DFT results

Compound; Symmetry; Case; Method; Calculated band gap [eV]
PdO2; P63mc; +1.5% biaxial strain in the (0001) plane; M06-SX; 2.99
Pb2GeSn; P3m1; -2.4% biaxial strain in the (0001) plane; DFT (LDA); 0.00
hafnium ditelluride; P63mc; at 6 GPa; rVV10; 0.00
Hf2SSe2Te; Pm; -; HSE06+D3(BJ); 0.21
SnNa2K2O4; C2/m; on the lattice of K2Na2PbO4; evGW0@r2SCAN; 2.86
SnWS2Se2; P-3m1; -; vdW-DF3-opt1; 0.00
NbNi2Si2; I4/mmm; -; HISS; 0.00
Ga2MgSiN4; I-42m; -1.5% biaxial strain in the (001) plane; DFT (PBEsol); 2.90
AlGaIn2Sb4; Cm; -; DFT (LDA); 0.00
SrMg2H6; P4/mmm; -; PBE0; 4.44
SnGe6C; P3m1; +0.75% uniaxial strain along [0001]; DFT (r2SCAN); 0.00
RbLi2BiCl6; R-3; -; hybrid DFT (HSE06); 4.77
CaSr3S4; Pm-3m; -; mBEEF; 3.32
Pd2Ti; Fmmm; -; r2SCAN+SOC; 0.00
C2Cl4S2; P21/c; at 6 GPa; HSE06+D3(BJ); 4.00
potassium uranate; I4/mmm; -; r2SCAN-L; 2.01